First-principles data

- ruthenium silicide (Ru<sub>4</sub>Si<sub>3</sub>) (No. 62): r2SCAN minimum ruthenium–silicon bond distance d<sub>min</sub> 2.39 Å
- ZnTlPO<sub>4</sub> (No. 4): r2SCAN minimum phosphorus–oxygen bond distance d<sub>min</sub> 1.54 Å, minimum zinc–oxygen bond distance d<sub>min</sub> 1.93 Å, minimum thallium–oxygen bond distance d<sub>min</sub> 2.75 Å
- potassium beryllium oxide (K<sub>4</sub>BeO<sub>3</sub>) (No. 2): r2SCAN minimum beryllium–oxygen bond distance d<sub>min</sub> 1.57 Å, minimum potassium–oxygen bond distance d<sub>min</sub> 2.62 Å
- terbium rhodium silicide (Tb<sub>2</sub>Rh<sub>3</sub>Si<sub>5</sub>) (No. 15): r2SCAN minimum rhodium–silicon bond distance d<sub>min</sub> 2.36 Å, minimum terbium–silicon bond distance d<sub>min</sub> 2.98 Å
- Ti<sub>4</sub>Sr<sub>2</sub>O<sub>9</sub>F<sub>2</sub> (No. 12): r2SCAN minimum titanium–oxygen bond distance d<sub>min</sub> 1.76 Å, minimum titanium–fluorine bond distance d<sub>min</sub> 2.29 Å, minimum strontium–fluorine bond distance d<sub>min</sub> 2.47 Å
- NbGd<sub>3</sub>O<sub>4</sub>S<sub>3</sub> (No. 33): r2SCAN minimum niobium–oxygen bond distance d<sub>min</sub> 1.90 Å, minimum gadolinium–oxygen bond distance d<sub>min</sub> 2.27 Å, minimum niobium–sulfur bond distance d<sub>min</sub> 2.60 Å, minimum gadolinium–sulfur bond distance d<sub>min</sub> 2.76 Å
- skutterudite Os<sub>4</sub>LaAs<sub>12</sub>: r2SCAN minimum osmium–arsenic bond distance d<sub>min</sub> 2.46 Å, minimum lanthanum–arsenic bond distance d<sub>min</sub> 3.25 Å
- Rb3KPo2 (P-4m2): r2SCAN+rVV10 minimum potassium–polonium bond distance d<sub>min</sub> 3.68 Å, minimum rubidium–polonium bond distance d<sub>min</sub> 3.68 Å
- potassium scandium tin bromide (KScSnBr<sub>6</sub>) (No. 163): r2SCAN+rVV10 minimum scandium–bromine bond distance d<sub>min</sub> 2.66 Å, minimum tin–bromine bond distance d<sub>min</sub> 2.96 Å, minimum potassium–bromine bond distance d<sub>min</sub> 3.22 Å
- ScNbMo4 (F-43m): r2SCAN Mo–Mo nearest-neighbor distance 2.65 Å, minimum niobium–molybdenum bond distance d<sub>min</sub> 3.11 Å, minimum scandium–molybdenum bond distance d<sub>min</sub> 3.11 Å
- MnTi<sub>3</sub>V<sub>2</sub>P<sub>6</sub>O<sub>24</sub> (No. 146): r2SCAN+U minimum phosphorus–oxygen bond distance d<sub>min</sub> 1.48 Å, minimum titanium–oxygen bond distance d<sub>min</sub> 1.86 Å, minimum manganese–oxygen bond distance d<sub>min</sub> 2.04 Å, minimum vanadium–oxygen bond distance d<sub>min</sub> 2.15 Å
- lanthanum gallium silicide (La<sub>3</sub>Ga<sub>4</sub>Si<sub>2</sub>) (No. 12): r2SCAN minimum gallium–silicon bond distance d<sub>min</sub> 2.42 Å, minimum lanthanum–gallium bond distance d<sub>min</sub> 3.26 Å
- Co-Al compound Co<sub>3</sub>Al (No. 221): r2SCAN minimum cobalt–aluminum bond distance d<sub>min</sub> 2.54 Å, Co–Co nearest-neighbor distance 2.54 Å
- manganese iron sulfide (MnFeS<sub>3</sub>) (No. 11): r2SCAN minimum iron–sulfur bond distance d<sub>min</sub> 2.31 Å, minimum manganese–sulfur bond distance d<sub>min</sub> 2.33 Å
- potassium copper zirconium chloride (KCuZrCl<sub>6</sub>) (No. 163): r2SCAN+rVV10 minimum zirconium–chlorine bond distance d<sub>min</sub> 2.48 Å, minimum copper–chlorine bond distance d<sub>min</sub> 2.52 Å, minimum potassium–chlorine bond distance d<sub>min</sub> 3.07 Å
- sodium cerium titanium selenide (Na<sub>2</sub>CeTiSe<sub>4</sub>) (No. 10): r2SCAN minimum titanium–selenium bond distance d<sub>min</sub> 2.65 Å, minimum cerium–selenium bond distance d<sub>min</sub> 2.91 Å, minimum sodium–selenium bond distance d<sub>min</sub> 2.93 Å
- thallium silver tin bromide (TlAgSnBr<sub>6</sub>) (No. 163): r2SCAN+rVV10 minimum tin–bromine bond distance d<sub>min</sub> 2.63 Å, minimum silver–bromine bond distance d<sub>min</sub> 2.85 Å, minimum thallium–bromine bond distance d<sub>min</sub> 3.22 Å
- cesium potassium indium antimonide (Cs<sub>2</sub>KInSb<sub>2</sub>) (No. 72): r2SCAN+rVV10 minimum indium–antimony bond distance d<sub>min</sub> 2.93 Å, minimum potassium–antimony bond distance d<sub>min</sub> 3.46 Å, minimum cesium–antimony bond distance d<sub>min</sub> 3.80 Å
- Y4Pt3Zn (Pmm2): r2SCAN minimum platinum–zinc bond distance d<sub>min</sub> 2.73 Å, minimum yttrium–platinum bond distance d<sub>min</sub> 2.83 Å
- palladium aluminum phosphide (Pd<sub>5</sub>AlP) (No. 123): r2SCAN minimum palladium–phosphorus bond distance d<sub>min</sub> 2.41 Å, minimum palladium–aluminum bond distance d<sub>min</sub> 2.75 Å
- yttrium palladium silicide (YPd<sub>4</sub>Si<sub>2</sub>) (No. 136): r2SCAN minimum palladium–silicon bond distance d<sub>min</sub> 2.45 Å, minimum yttrium–silicon bond distance d<sub>min</sub> 3.03 Å
- Pd-Sn-Bi compound Pd<sub>2</sub>SnBi (No. 57): r2SCAN minimum palladium–tin bond distance d<sub>min</sub> 2.72 Å, minimum palladium–bismuth bond distance d<sub>min</sub> 2.82 Å
- Sc-Mg-In compound ScMg<sub>2</sub>In (No. 63): r2SCAN Mg–Mg nearest-neighbor distance 3.03 Å, minimum scandium–indium bond distance d<sub>min</sub> 3.05 Å
- Sr8Mn3RuO16 (I4/mmm): r2SCAN+U minimum ruthenium–oxygen bond distance d<sub>min</sub> 1.92 Å, minimum manganese–oxygen bond distance d<sub>min</sub> 1.93 Å, minimum strontium–oxygen bond distance d<sub>min</sub> 2.43 Å